Calculations on an O atom (bonded to 1 In, 1 Ga and 2 Zn; 2.87 Å from the defect) at interstitial H (charge -1; as H on metal; nearest metals In at 1.8 Å, In at 2.0 Å, Ga at 2.7 Å, Zn at 2.7 Å and Zn at 3.0 Å) in amorphous InGaZnO4 with HSE06 on r2SCAN geometries (remark: such values missed their lab check; a learned potential made the glass; usually not the lowest form at this charge; includes a lasting rearrangement of the glass) yield a C_Q(¹⁷O) of 3.05 MHz.

With rev-vdW-DF2, we obtain for Al(CH2CHCH2)Cl* → AlCl* + CH2CHCH2* on Al/Ni-terminated NiAl(110) (remark: this method missed its lab check; the saddle has no imaginary mode on a rigid slab) an activation barrier relative to the adsorbed reactant of 0.37 eV.

With ωB97M-V/SMD//B3LYP-D4, we obtain for hydrolytic Si–N scission by liquid H2O in a Si(NH2)3-NHSi(NH2)3 cluster representing silicon nitride (3 further explicit waters, in pure water, associative path) (remark: this method missed its lab check) a product-complex free energy at 25 °C, referenced to the free reactants of -48.9 kJ/mol.

With ωB97X-D3(BJ), we obtain for gaseous ReMe3⁺ (quartet, cation of: trimethylrhenium) a charge on the Re atom from Hirshfeld population analysis (HPA) of 0.74 e, a Hirshfeld group charge of each methyl ligand of 0.08 e, a Hirshfeld spin density on Re of 2.74 and a Hirshfeld Nα − Nβ for each methyl ligand of 0.09.

Calculations on Nb_2 on single-layer WSe2 (lowest flat-lying form) with r2SCAN+rVV10 yield a minimum Nb–Nb distance within the cluster of 2.19 Å, a shortest bond length to surface Se of 2.52 Å, a Σq_Bader over the cluster atoms of 0.72 e, a Σm_Hirshfeld over the cluster atoms (spin only) of 0.4 μB and an E_adh (vs. isolated cluster at its as-adsorbed geometry, positive if bound) of 1.91 eV.

Calculations on the reaction Mg(CF3COO)* + Cl* + CF3COOH(g) → Mg(CF3COO)2* + HCl(g) at a top Mg atom (originally bonded to 5 Cl) on (10-14) MgCl2 (1.56 nm² cell) with RPBE//r2SCAN+rVV10 (remark: not checked against measurements) yield a reaction energy of the ligand uptake step of 0.28 eV.

Calculations on an O atom (bonded to 2 In, 1 Ga and 1 Zn at 1.91 to 2.25 Å) in amorphous 1:3:2 indium-gallium-zinc oxide (defect-free, quenched sample 5) with r2SCAN with semicore states (remark: such values missed their lab check; a learned potential made the glass) yield a C_Q(¹⁷O) of -2.82 MHz.

With rev-vdW-DF2, we obtain for adsorbed cyclo-CH2CH2CH2CH2CH2CH2CH2CH on the (0001) surface of ruthenium a net Bader charge of the adsorbate of -0.23 e, a ΔΦ upon adsorption (1 adsorbate per 1.02 nm²) of -1.13 eV and a harmonic ν_max of the adsorbate of 2975 cm-1.

Calculations on gaseous TaMeCl2 (name: dichloro(methyl)tantalum) with ωB97M-V//ωB97X-D3(BJ) (remark: a ground state's spin is unsure) yield a Ta 5d weight in the excess-electron MO of the relaxed anion of 56 %, a Ta 6s weight in the excess-electron MO of the relaxed anion of 37 % and a √⟨r²⟩ of the excess-electron orbital at the anion's equilibrium structure of 2.0 Å.

Calculations on Zr(NEtMe)4 adsorbed on bare β-Ga2O3(010) (coverage 0.49 per nm², intact) with r2SCAN+rVV10 (remark: partly dissociated, with a bond stretched by over 18%; the surface is metastable, as it has a lower form; a bond of the surface opens) yield a shortest bond from adsorbate Zr to surface O of 2.06 Å, a shortest bond from adsorbate N to surface Ga of 1.93 Å, a maximum change in Zr–N bond length upon adsorption of 0.512 Å, a maximum change in C–N bond length upon adsorption of 0.052 Å and a maximum change in C–H bond length upon adsorption of -0.020 Å.

With PBE0-D3(BJ)//ωB97X-D3(BJ), we obtain for the gas-phase reaction RuCp2 + SiH(OSiH3)3 → RuHCp + Si(OSiH3)3(cyclo[CHCHCHCHCH]) (second reactant: a molecular model of a hydride; surface modeled: silica) (remark: not checked against measurements) a ΔrH(298 K) of 330.1 kJ/mol.

With HSE06, we obtain for substitutional Be on the Ge site in zinc blende Ge0.5Si0.5 (ordered model, charge -2) (remark: from a small supercell, whose images affect the defect strongly) a beryllium–silicon distance for the 4 closest silicon neighbors of 2.21 Å and a radial force constant kr between Be and each of its 4 nearest Si neighbours of 5.9 eV/Å².

Calculations on the gas-phase dissociation SnMe(NMe2)2⁻ → Sn(NMe2)2⁻ + CH3 with ωB97M-V//ωB97X-D3(BJ) (remark: not checked against measurements) yield a dissociation energy at 0 K of 2.50 eV.

With DD-RSH-CAM, we obtain for interstitial W in rhombohedral aluminum trifluoride (remark: a lower state may be missing; this method missed its lab check on levels) a full width at half maximum of the emission band at 300 K for electron capture at charge +3 of 1.03 eV.

With HSE06 (relaxed in HSE06), we obtain for N on O's site in amorphous In-Ga-Zn oxide (In:Ga:Zn = 2:1:3) (at an O site originally bonded to Ga at 1.78 Å, Zn at 1.88 Å, Zn at 1.97 Å) (remark: a learned potential made the glass; not checked against measurements, and a related check on crystals missed; one site in one model) a ΔE_rxn of O vacancy filling (½N2 reference, charge 0 → -1, EF = EC, negative when favored) of 0.99 eV and a ΔE_rxn of O vacancy filling (½N2 reference, charge +2 → -1, EF = EC, negative when favored) of 0.64 eV.

Calculations on (0001)-oriented wurtzite GaN between short-circuited nitrogen-terminated TiN(111) electrodes (8 cation planes thick, rock-salt TiN strained to fit the film, abrupt single-domain model) with PBEsol in Quantum ESPRESSO on r2SCAN+rVV10 geometries (remark: the same calculation in HSE06 missed its lab check; the electrode is strained by up to 6.6%; an electrode reconstructed; sensitive to the k-mesh; in GaN, electron barriers came out too high and hole barriers too low) yield a φBn at the interface where P points from the electrode into the film of 0.91 eV, an electron injection barrier at the electrode to which the polarization points of 0.81 eV, a depth of the valence-band maximum below the electrode Fermi level (P away from the interface) of 1.04 eV and a hole Schottky barrier height with polarization pointing toward the interface of 1.15 eV.

With optB88-vdW//r2SCAN+rVV10, we obtain for the reaction N-H* + HfCl4 → N-HfCl3* + HCl at a full inhibitor layer of butanoic acid (bound by nPrCOOH + NH2* → C4H7O2* + NH3; 4.3 per nm²) on NH2/NH-terminated amorphous Si3N4 (4.3 NH2/nm², 4.3 NH/nm²) (1.16 nm² cell) (remark: not checked against measurements; from a constrained structure, not a true saddle; its edge-sharing tetrahedra may be unusually reactive; one patch of a glass that a learned potential made; the slab has a lower form; the true top may be higher) an apparent barrier (transition state vs. separated reactants) of 0.27 eV, a ΔE‡ (from the adsorbed state) of 1.43 eV and a ΔETS = ETS(with inhibitor) − ETS(without inhibitor), best site on each surface of 1.49 eV.

With PBEsol on r2SCAN+rVV10 geometries, we obtain for a vacancy of Pb at the head-to-tail 90° domain wall on (101) in tetragonal PbTiO3 (charge -2, defect at (0, 0, 0) of the non-polar parent's cell, one defect per 89 Å² of wall) (remark: not checked against measurements; the periodic cell distorts the wall's potential step; uncorrected for its images' field, which can attract the wall) a binding energy of the defect to the domain wall, positive for attraction of 0.076 eV and a magnitude of the defect energy difference between the two domains of 0.002 eV.

With r2SCAN+rVV10, we obtain for polar orthorhombic (Pca21) HfO2 with Al on 12.5% of the cation sites and Ta on 12.5% of the cation sites (stress-free, one quasi-random Hf24Al4Ta4O64 cell) an average AIM (Bader) charge of Al of 2.60 e, an average AIM (Bader) charge of Hf of 2.73 e, an average AIM (Bader) charge of Ta of 3.03 e and an average AIM (Bader) charge of O of -1.38 e.

With r2SCAN+rVV10, we obtain for the reaction OH* + EtSH → SEt* + H2O (EtSH = ethanethiol) on methylated amorphous SiO2 (a model of SiOCH), with 2.8 Si-CH3 and 1.4 OH per nm² (1.45 nm² cell) (remark: this method missed its lab check on barriers; one patch of a glass that a learned potential made; the slab may have a lower form) a ΔE‡ (from the adsorbed state) of 1.64 eV and an apparent barrier (transition state vs. separated reactants) of 1.02 eV.

With r2SCAN molecular dynamics, we obtain for the recoil ejection of SiH from the surface of Si(110), with one H on each top Si atom (kick 25° from the outward normal at a random open azimuth to the group SiH as a whole, which has 3 Si-Si bonds to the surface and whose Si lies 1.22 Å below the highest atom, 1.25 nm² cell at 0 K, one trajectory after a recoil of 11.61 eV) a kinetic energy of SiH along the surface normal at t = 66.26 fs of 1.74 eV, a kinetic energy of SiH along the surface normal at t = 81.82 fs of 1.35 eV and a kinetic energy of SiH along the surface normal at t = 100.91 fs of 0.92 eV.

Calculations on the gas-phase reaction Hf(MeCp)2(CH3)2 + cyclo[CH2SiH2CH2SiH2] → Hf(CH2SiH2CH2SiH2CH3)(MeCp)2(CH3) (second reactant: a molecular model of a carbosilane ring of two Si; surface modeled: a low-k organosilicate) with transition-state theory with Eckart tunneling on r2SCAN-D4//ωB97X-D3(BJ) (remark: not checked against measurements; another of the model's groups binds in the highest saddle, which may lie too low) yield a log₁₀ of the second-order rate constant (cm³ molecule⁻¹ s⁻¹) in the infinite-pressure limit at 100 °C of -40.2, a log₁₀ of the second-order rate constant (cm³ molecule⁻¹ s⁻¹) in the infinite-pressure limit at 200 °C of -35.4, a log₁₀ of the second-order rate constant (cm³ molecule⁻¹ s⁻¹) in the infinite-pressure limit at 300 °C of -32.3 and a log₁₀ of the second-order rate constant (cm³ molecule⁻¹ s⁻¹) in the infinite-pressure limit at 400 °C of -30.0.

With ωB97M-V//ωB97X-D3(BJ), we obtain for the gas-phase dissociative electron attachment e⁻ + SiMe3(NCO) → SiMe3⁻ + NCO (remark: not checked against measurements) a reaction threshold energy from thermochemistry at 0 K of 4.50 eV.

With PBEsol, we obtain for Ca-doped polar orthorhombic Hf0.5Zr0.5O2 (Pca2₁) with Ca on 3.12% of cation sites and charge-compensating vacancies on 1.56% of O sites ((111) film at +2% biaxial strain, one quasi-random Zr16Hf15CaO63 cell, uniform polarization reversal through the tetragonal structure) (remark: not checked against measurements; the tetragonal structure is no minimum here, so the path may pass by others) a transition-state energy for polarization switching, relative to the initial polar state of 30.2 meV per formula unit, an energy of the polarization-reversed state with respect to the starting state, for a fixed dopant arrangement of 7.8 meV per formula unit and a spontaneous polarisation along c, taken as half the switched charge of 44.2 μC/cm2.